Computed values

Crystal & Symmetry & Case & Functional & Result \\
\hline
m-HfO$_{2}$ & - & pair made of oxygen-site fluorine and hafnium-site niobium, charge +1, spin 1/2, on the O site with 3 Hf at a mean 2.08 Å, about C1 symmetry, nucleus: Hf with 7 O at 2.03 to 2.28 Å, 3.35 Å from the atom with the most spin & HSE06 & N↑ − N↓ in the atom's Voronoi cell 0.002 electrons; integrated d spin density inside the atomic PAW sphere 0.001 electrons \\
4H-SiC & P63mc & Mg on Si's site next to N on C's site, 4H polytype, charge +1, spin 1, on the hexagonal site of C and the quasi-cubic site of Si, about Cs symmetry, nucleus: Si with 4 C at 1.87 to 1.90 Å, 1.87 Å from the atom with the most spin, mean of 2 alike & HSE06 & N↑ − N↓ in the atom's Voronoi cell 0.008 electrons; integrated s spin density inside the atomic PAW sphere -0.003 electrons; integrated p spin density inside the atomic PAW sphere -0.003 electrons; integrated d spin density inside the atomic PAW sphere 0.009 electrons \\